First-principles data

[DFT-r2SCAN] Ru2NdBa3O9 [P63/mmc], V_O^{×} defect, site 6h at 0.51 0.02 0.25, O-rich: formation energy = 3.67 eV
[DFT-r2SCAN] Nb7BaO9 [P4/mmm], V_Nb^{×} defect, site 1d at 0.5 0.5 0.5, Nb-rich: formation energy = 1.72 eV
[DFT-r2SCAN] Nd2O2Se [P-3m1], V_O^{×} defect, O-rich: formation energy = 6.42 eV
[DFT-r2SCAN] AlZnY [P63/mmc], V_Zn^{×} defect, Zn-rich: formation energy = 2.07 eV
[DFT-r2SCAN] InMg2AgS4 [I-42m], V_In^{×} defect, In-rich: formation energy = 5.19 eV
[DFT-r2SCAN] Ga8Ag3Y3 [Immm], V_Y^{×} defect, site 4i at 0 0 0.3, Y-rich: formation energy = 2.49 eV
[r²SCAN+U] triclinic V2NiO6, Vac_O^{×} defect, site 2i at 0.34 0.17 0.39, O-rich: formation energy = 2.74 eV
[DFT-r2SCAN] wurtzite ZnSe [P63mc], neutral Zn vacancy, Zn-rich: formation energy = 3.67 eV
[DFT-r2SCAN] NbLa3O7 [Cmcm], V_La^{×} defect, site 8g at 0.23 0.3 0.25, La-rich: formation energy = 12.05 eV
[DFT-r2SCAN] NbAs [P-6m2], V_Nb^{×} defect, Nb-rich: formation energy = 3.85 eV
[r²SCAN+rVV10] MoSeS [P-6m2], V_S^{×} defect, S-rich: formation energy = 3.36 eV
[DFT-r2SCAN] B19 AuTi, V_Au^{×} defect, Au-rich: formation energy = 2.40 eV
[DFT-r2SCAN] Al3TiN4 [Pm-3m], neutral N vacancy, site 3d at 0.5 0 0, N-rich: formation energy = 3.73 eV
[DFT-r2SCAN] ZrGe2 [Cmcm], V_Zr^{×} defect, Zr-rich: formation energy = 3.11 eV
[DFT-r2SCAN] YInO3 [P63cm], neutral Y vacancy, site 2a at 0 0 0, Y-rich: formation energy = 14.33 eV
[DFT-r2SCAN] luzonite Ga3AlAs4 [P-43m], neutral Al vacancy, Al-rich: formation energy = 4.26 eV
[DFT-r2SCAN] cubic double perovskite TaScBa2O6, V_Ba^{×} defect, Ba-rich: formation energy = 9.67 eV
[DFT-r2SCAN] Te2O5 [P21], V_O^{×} defect, site 2a at 0.33 0.21 0.22, O-rich: formation energy = 1.07 eV
[DFT-r2SCAN] M'-type TaGdO4, V_Gd^{×} defect, Gd-rich: formation energy = 14.70 eV
[DFT-r2SCAN] SnNb2C MAX phase, V_Sn^{×} defect, Sn-rich: formation energy = 1.21 eV
[DFT-r2SCAN] RhPO4 [Imma], V_Rh^{×} defect, site 8g at 0.25 0.13 0.25, Rh-rich: formation energy = 4.27 eV
[DFT-r2SCAN] YB12 [Fm-3m], V_Y^{×} defect, Y-rich: formation energy = 6.24 eV
[DFT-r2SCAN] IrBa2O5 [Pnma], V_O^{×} defect, site 8d at 0.18 0.01 0.62, O-rich: formation energy = 2.42 eV
[DFT-r2SCAN] Ti2SrBaO6 [I4mm], V_O^{×} defect, site 4b at 0 0.5 0.01, O-rich: formation energy = 5.21 eV
[DFT-r2SCAN] Co2YB2 [I4/mmm], V_B^{×} defect, B-rich: formation energy = 2.65 eV
[r²SCAN+rVV10] NaOH [P21/m], V_O^{×} defect, O-rich (remark: Another defect let the crystal relax to a form that is 4 meV per atom lower, so the crystal is unstable at 0 K, and these numbers are for the undistorted form): formation energy = 3.76 eV
[DFT-r2SCAN] EuHgSn [P63mc], neutral Sn vacancy, Sn-rich: formation energy = 1.51 eV
[r²SCAN+U] beta-Fe2O3, V_Fe^{×} defect, site 8a at 0 0 0, Fe-rich: formation energy = 6.59 eV
[DFT-r2SCAN] ZrHf3O8 [P1], V_O^{×} defect, site 1a at 0.81 0.25 0.7, O-rich: formation energy = 6.46 eV
[r²SCAN+rVV10] Nb2Se9 [P-1], V_Nb^{×} defect, site 2i at 0.08 0.14 0.1, Nb-rich: formation energy = 4.77 eV
[DFT-r2SCAN] fcc La [Fm-3m], neutral La vacancy, La-rich: formation energy = 1.42 eV
[DFT-r2SCAN] Heusler SnTiFe2 [Fm-3m], V_Fe^{×} defect, Fe-rich: formation energy = 0.16 eV